{"compound": "K2NaGaO3", "space_group": "Cmme", "method": "r2SCAN meta-GGA", "stiffness matrix element C44 [GPa]": 27.5, "stiffness matrix element C55 [GPa]": 47.2, "stiffness matrix element C66 [GPa]": 25.2}
{"compound": "NaTc12Br25", "space_group": "P-1", "method": "r2SCAN+rVV10", "stiffness matrix element C24 [GPa]": 1.3, "stiffness matrix element C25 [GPa]": 1.0, "stiffness matrix element C26 [GPa]": 0.6, "stiffness matrix element C34 [GPa]": 0.1, "stiffness matrix element C35 [GPa]": 1.7, "stiffness matrix element C36 [GPa]": -0.6}
{"compound": "BaTiS3", "space_group": "Cmc21", "method": "r2SCAN meta-GGA", "remark": "elastically unstable", "stiffness matrix element C11 [GPa]": 87.2, "stiffness matrix element C12 [GPa]": 30.6, "stiffness matrix element C13 [GPa]": 13.6, "stiffness matrix element C22 [GPa]": 81.7, "stiffness matrix element C23 [GPa]": 16.2, "stiffness matrix element C33 [GPa]": 109}
{"compound": "HfZrTi2As2", "space_group": "I4mm", "method": "r2SCAN meta-GGA", "stiffness matrix element C11 [GPa]": 221, "stiffness matrix element C12 [GPa]": 127, "stiffness matrix element C13 [GPa]": 91.3, "stiffness matrix element C33 [GPa]": 274, "stiffness matrix element C44 [GPa]": 70.5, "stiffness matrix element C66 [GPa]": 134}
{"compound": "Zn2V4O9", "space_group": "P-1", "method": "r2SCAN+U", "stiffness matrix element C45 [GPa]": 0.8, "stiffness matrix element C46 [GPa]": 0.1, "stiffness matrix element C56 [GPa]": 10.5}
{"compound": "La3Re2O9", "space_group": "P-1", "method": "r2SCAN meta-GGA", "stiffness matrix element C44 [GPa]": 61.3, "stiffness matrix element C55 [GPa]": 67.9, "stiffness matrix element C66 [GPa]": 64.5, "stiffness matrix element C14 [GPa]": -9.4, "stiffness matrix element C15 [GPa]": -1.4, "stiffness matrix element C16 [GPa]": 1.4}
{"compound": "BaCuScS3", "space_group": "Cmcm", "method": "r2SCAN meta-GGA", "stiffness matrix element C11 [GPa]": 135, "stiffness matrix element C12 [GPa]": 41.6, "stiffness matrix element C13 [GPa]": 27.6, "stiffness matrix element C22 [GPa]": 103, "stiffness matrix element C23 [GPa]": 36.2, "stiffness matrix element C33 [GPa]": 139}
{"compound": "Ti2VC2", "space_group": "Cmcm", "method": "r2SCAN meta-GGA", "stiffness matrix element C44 [GPa]": 156, "stiffness matrix element C55 [GPa]": 126, "stiffness matrix element C66 [GPa]": 165}
{"compound": "Pd2Ag4Au3", "space_group": "C2/m", "method": "r2SCAN meta-GGA", "stiffness matrix element C44 [GPa]": 54.6, "stiffness matrix element C55 [GPa]": 32.4, "stiffness matrix element C66 [GPa]": 49.6, "stiffness matrix element C15 [GPa]": 13.0, "stiffness matrix element C25 [GPa]": 4.2, "stiffness matrix element C35 [GPa]": -16.2}
{"compound": "ZrF4·3H2O", "space_group": "P-1", "method": "r2SCAN+rVV10", "stiffness matrix element C45 [GPa]": 8.6, "stiffness matrix element C46 [GPa]": 1.4, "stiffness matrix element C56 [GPa]": 1.5}
{"compound": "Mn2PtGe", "space_group": "P4/mmm", "method": "r2SCAN meta-GGA", "stiffness matrix element C11 [GPa]": 182, "stiffness matrix element C12 [GPa]": 96.3, "stiffness matrix element C13 [GPa]": 103, "stiffness matrix element C33 [GPa]": 215, "stiffness matrix element C44 [GPa]": 72.6, "stiffness matrix element C66 [GPa]": 52.5}
{"compound": "La3Pd3Al8", "space_group": "C2/m", "method": "r2SCAN meta-GGA", "stiffness matrix element C46 [GPa]": -6.8}
{"compound": "CaNiIn", "space_group": "C2/m", "method": "r2SCAN meta-GGA", "stiffness matrix element C46 [GPa]": 11.2}
{"compound": "BaSrGeO4", "space_group": "P212121", "method": "r2SCAN meta-GGA", "stiffness matrix element C11 [GPa]": 142, "stiffness matrix element C12 [GPa]": 39.8, "stiffness matrix element C13 [GPa]": 47.4, "stiffness matrix element C22 [GPa]": 152, "stiffness matrix element C23 [GPa]": 49.1, "stiffness matrix element C33 [GPa]": 148}
{"compound": "CuC3N3H4Cl", "space_group": "P-1", "method": "r2SCAN+rVV10", "stiffness matrix element C44 [GPa]": 9.9, "stiffness matrix element C55 [GPa]": 31.5, "stiffness matrix element C66 [GPa]": 13.8, "stiffness matrix element C14 [GPa]": 5.6, "stiffness matrix element C15 [GPa]": 41.4, "stiffness matrix element C16 [GPa]": 10.6}
{"compound": "(N2H5)4(P4O12)", "space_group": "P-1", "method": "r2SCAN+rVV10", "stiffness matrix element C45 [GPa]": 1.5, "stiffness matrix element C46 [GPa]": 0.2, "stiffness matrix element C56 [GPa]": 3.9}
{"compound": "Zr2NiGe", "space_group": "P21/m", "method": "r2SCAN meta-GGA", "stiffness matrix element C44 [GPa]": 93.6, "stiffness matrix element C55 [GPa]": 65.0, "stiffness matrix element C66 [GPa]": 87.0, "stiffness matrix element C15 [GPa]": 1.2, "stiffness matrix element C25 [GPa]": -9.0, "stiffness matrix element C35 [GPa]": 14.2}
{"compound": "irarsite (IrAsS)", "space_group": "P213", "method": "r2SCAN meta-GGA", "stiffness matrix element C11 [GPa]": 401, "stiffness matrix element C12 [GPa]": 72.8, "stiffness matrix element C44 [GPa]": 101}
{"compound": "RhSi3P2", "space_group": "P1", "method": "r2SCAN meta-GGA", "stiffness matrix element C44 [GPa]": 80.0, "stiffness matrix element C55 [GPa]": 112, "stiffness matrix element C66 [GPa]": 111, "stiffness matrix element C14 [GPa]": 5.4, "stiffness matrix element C15 [GPa]": 5.5, "stiffness matrix element C16 [GPa]": -20.2}
{"compound": "Cu3ZnV4O14", "space_group": "P1", "method": "r2SCAN meta-GGA", "stiffness matrix element C45 [GPa]": -9.3, "stiffness matrix element C46 [GPa]": 1.7, "stiffness matrix element C56 [GPa]": 3.5}
{"compound": "Co3Sn(PO4)4", "space_group": "Pm", "method": "r2SCAN+U", "stiffness matrix element C46 [GPa]": 3.9}
{"compound": "RhCu5", "space_group": "C2/m", "method": "r2SCAN meta-GGA", "stiffness matrix element C11 [GPa]": 261, "stiffness matrix element C12 [GPa]": 162, "stiffness matrix element C13 [GPa]": 117, "stiffness matrix element C22 [GPa]": 218, "stiffness matrix element C23 [GPa]": 153, "stiffness matrix element C33 [GPa]": 267}
{"compound": "Ho2Ni2In", "space_group": "Cmmm", "method": "r2SCAN meta-GGA", "stiffness matrix element C44 [GPa]": 45.9, "stiffness matrix element C55 [GPa]": 53.0, "stiffness matrix element C66 [GPa]": 60.6}
{"compound": "Ba2MgBi2", "space_group": "Ibam", "method": "r2SCAN+rVV10", "stiffness matrix element C44 [GPa]": 11.9, "stiffness matrix element C55 [GPa]": 17.7, "stiffness matrix element C66 [GPa]": 13.3}
{"compound": "Sc2Zr3Al3", "space_group": "Pm", "method": "r2SCAN meta-GGA", "stiffness matrix element C11 [GPa]": 168, "stiffness matrix element C12 [GPa]": 48.0, "stiffness matrix element C13 [GPa]": 42.3, "stiffness matrix element C22 [GPa]": 163, "stiffness matrix element C23 [GPa]": 67.8, "stiffness matrix element C33 [GPa]": 158}
{"compound": "TmBi2O4Br", "space_group": "P4/mmm", "method": "r2SCAN meta-GGA", "stiffness matrix element C11 [GPa]": 179, "stiffness matrix element C12 [GPa]": 96.9, "stiffness matrix element C13 [GPa]": 33.5, "stiffness matrix element C33 [GPa]": 86.5, "stiffness matrix element C44 [GPa]": 28.6, "stiffness matrix element C66 [GPa]": 93.7}
{"compound": "Y2Ru3Cu", "space_group": "R-3m", "method": "r2SCAN meta-GGA", "stiffness matrix element C11 [GPa]": 202, "stiffness matrix element C12 [GPa]": 167, "stiffness matrix element C13 [GPa]": 92.0, "stiffness matrix element C33 [GPa]": 223, "stiffness matrix element C44 [GPa]": 42.0, "stiffness matrix element C14 [GPa]": 7.9}
{"compound": "La2PdCu", "space_group": "P21/m", "method": "r2SCAN meta-GGA", "stiffness matrix element C11 [GPa]": 66.4, "stiffness matrix element C12 [GPa]": 53.9, "stiffness matrix element C13 [GPa]": 51.1, "stiffness matrix element C22 [GPa]": 78.2, "stiffness matrix element C23 [GPa]": 46.2, "stiffness matrix element C33 [GPa]": 71.3}
{"compound": "Ba2ZnOsO6", "space_group": "Fm-3m", "method": "r2SCAN meta-GGA", "stiffness matrix element C11 [GPa]": 194, "stiffness matrix element C12 [GPa]": 119, "stiffness matrix element C44 [GPa]": 85.4}
{"compound": "NiSc2TiO6", "space_group": "R3", "method": "r2SCAN+U", "stiffness matrix element C15 [GPa]": 1.7}
{"compound": "Y2Rh3PtGe4", "space_group": "P-4m2", "method": "r2SCAN meta-GGA", "stiffness matrix element C11 [GPa]": 208, "stiffness matrix element C12 [GPa]": 110, "stiffness matrix element C13 [GPa]": 132, "stiffness matrix element C33 [GPa]": 224, "stiffness matrix element C44 [GPa]": 56.2, "stiffness matrix element C66 [GPa]": 48.3}
{"compound": "ScTi5N4", "space_group": "C2/m", "method": "r2SCAN meta-GGA", "stiffness matrix element C44 [GPa]": 132, "stiffness matrix element C55 [GPa]": 100, "stiffness matrix element C66 [GPa]": 146, "stiffness matrix element C15 [GPa]": -14.2, "stiffness matrix element C25 [GPa]": -1.2, "stiffness matrix element C35 [GPa]": 10.5}